DFT results

DFT (PBEsol) predicts that Zn<sub>3</sub>In<sub>2</sub>Si<sub>3</sub>N<sub>8</sub> in Pm (-1% [100] uniaxial strain) (remark: doubtful) has a hole effective mass m<sub>h</sub>* harmonically averaged over directions of 0.766 m0. DFT (PBEsol) predicts that SnSiO<sub>4</sub> in P2<sub>1</sub> (remark: doubtful) has a hole effective mass m<sub>h</sub>* harmonically averaged over directions of 4.828 m0.